Calculated properties

At the r2SCAN+D3(BJ) level, Bi2 Mg1 Te4 in R-3m shows a bulk modulus K of 33 GPa.
At the r2SCAN level, Co1 Ir2 Ni1 Y2 in C2/m shows a mass per unit volume of 11.52 g/cm^3, an average nearest-neighbor distance ⟨d_NN⟩ of 2.690 angstrom, an a-axis length of 8.822 angstrom, a length of lattice vector b of 5.365 angstrom, a c-axis length of 5.045 angstrom and a β angle of the conventional unit cell of 124.9 degrees.
At the r2SCAN level, As6 Bi1 Cs3 Se12 in P-3 shows a mean atomic volume of 34 Å^3/atom.
According to HSE06, Bi1 S3 Y4 in I4/mmm has a DOS within ~0.2 eV of E_F of 0.361 states/eV per atom, a G_Hill of 42.76 GPa, an E_VRH of 109.5 GPa, a second-order elastic constant C11 of 194.4 GPa, a second-order elastic constant C12 of 26.13 GPa and a second-order elastic constant C13 of 23.14 GPa.